Ru(0001), with a quarter layer of O in hcp hollows (2×2), surface Ru atom (bonded to H and 9 Ru, and to Si of the adsorbate; 1.1 Å below the adsorbate-free surface's top heavy atom) beside reacted SiH2(NHtBu)2 (split into C8H20N2Si (on O and Ru) and 2 × H (on Ru)), coverage 0.57 per nm² by r2SCAN+rVV10 (remark: other products may be lower) -> bond length Ru-H 1.64 Å, shortest bond length Ru-Ru 2.62 Å, longest bond length Ru-Ru 2.75 Å, bond length Ru-Si (to the adsorbate) 2.48 Å